Computed values

a free-standing (111) slab of polar orthorhombic (Pca21) ZrO2 with 5 cation layers (polar axis [001], F-substituted surfaces, 1 O per 46 Å² on each face exchanged for 2 F apiece) was studied in one-shot HSE06 on r2SCAN+rVV10 orbitals and geometries (remark: this method missed its lab check; it may have no barrier to the lower form; only metastable; the k-mesh can miss a band edge), where its ionisation energy (from the bulk band edge, polarization's positive face) equals 8.25 eV and its ionisation energy (from the bulk band edge, polarization's negative face) equals 9.51 eV.
an unsupported (010) nanosheet comprising 6 cationic layers of m-HfO2 (P21/c) (1 HF adsorbed on each surface per 26 Å² cell) was studied in HSE06 on r2SCAN+rVV10 geometries (remark: this method missed its lab check; sensitive to the arrangement of H; the k-mesh can miss a band edge), where its ionisation energy (from the bulk band edge, mean of both faces) equals 8.63 eV.